DFT results

Formula & Space group & System & Functional & Remark & Result \\
\hline
Ti$_2$NbCN$_2$ & #160 & - & linear response in r2SCAN & - & electron-phonon coupling constant λ 0.54 \\
CuAlSi$_2$As$_4$ & #121 & temperature: 300 & Boltzmann equation in the hybrid HSE06 & - & directionally averaged HSE06 κ$_L$ at room temperature 28.7 W/m-K; smallest eigenvalue of κ$_{lat}$ (HSE06, phonon BTE, T = 300 K) 24.25 W/m-K; lattice thermal conductivity anisotropy ratio κ$_{max}$/κ$_{min}$ at room temperature (BTE, HSE06) 1.28; mode-averaged relative phonon linewidth ⟨Γ/ω⟩ (HSE06 + BTE, 300 K) 0.44 %; HSE06 BTE fraction of phonon thermal conductivity arising from intermode tunneling at room temperature 0.38 % \\
ThTc3C & Pm-3m & - & r2SCAN+rVV10 & - & magnetization M 0.00 μB per atom \\
TeSeO4 & P42/n & - & HSE06+D3 & - & ΔE$_f$ -0.82 eV/atom \\
calcite-type gallium borate & - & temperature: 300, mass of: Ga, mass: 27.0 & Boltzmann equation in the hybrid HSE06, with Ga's mass set to 27 & - & direction-averaged lattice thermal conductivity κ$_{lat}$ at room temperature from the HSE06 phonon BTE with one element's atomic mass altered 25.90 W/m-K; maximum directional κ$_{lat}$ at room temperature from the phonon BTE with HSE06 force constants and an artificial mass for one element 26.20 W/m-K; smallest eigenvalue of κ$_{lat}$ (HSE06, phonon BTE, T = 300 K, one element's mass altered) 25.76 W/m-K; phonon thermal conductivity anisotropy (highest/lowest direction) at room temperature from the Boltzmann equation in HSE06, with mass substitution on one element 1.02; average isotopically pure lattice thermal conductivity at room temperature (BTE, HSE06, atomic mass of one element changed) 26.35 W/m-K; mean frequency-normalised phonon broadening at room temperature from HSE06 Boltzmann transport with one element's atomic mass artificially changed 0.83 % \\
ZnBe2Te3 & P63mc & - & DFT-r2SCAN & - & volumetric mass density 5.24 g cm⁻³ \\
WSeS (tungsten sulfoselenide) & #174 & - & r2SCAN+rVV10 & - & atomic volume 20.2 Å^3/atom \\
CaCrTi(PO$_4$)$_3$ & #161 & - & Boltzmann equation in r2SCAN+U & without scattering by spins & ratio of κ$_{ph}$ along the most conductive direction to that along the least conductive (300 K, Boltzmann equation, r²SCAN+U) 1.12; r2SCAN+U phonon thermal conductivity at room temperature in the direction of poorest heat conduction 2.00 W/m-K; κ$_l$,avg (300 K, phonon BTE, r2SCAN+U) 2.11 W/m-K \\
GePoO$_4$ & #88 & - & DFT-HSE06 & - & calculated E$_g$ (direct) 4.47 eV \\
HgAl$_2$SiP$_4$ & #121 & - & DFT-HSE06 & - & atomic volume 20.7 Å^3/atom \\
AlSnF$_5$(001) & #12 & - & DFT-r2SCAN & - & surface energy 0.08 J/m2 \\
Mg$_2$SnGeN$_4$ & #31 & - & DFT-r2SCAN & - & phonon thermal conductivity κ$_{ph}$ in the direction where it is highest, from the Boltzmann equation with r2SCAN at room temperature 58.99 W/m-K \\
Li2BeSnTe4 & I-42m & - & Meep, on r2SCAN+rVV10 with the gap of HSE06 & - & ER of the wire-grid polarizer (WGP) at 248 nm 40.8 dB; wire-grid transmission for the passed polarisation at 248 nm 41 % \\
Pb4Se3S & Pm-3m & - & DFT-HSE06 & - & calculated E$_g$ (direct) 0.57 eV \\
ScIn$_3$S$_6$(21$\bar{3}$1) & #163 & - & DFT-r2SCAN & - & surface energy 0.33 J/m2 \\
Nd2BiO2 & I4/mmm & - & DFT-PBEsol & 4f levels left out & calculated band gap E$_g$ 0.00 eV \\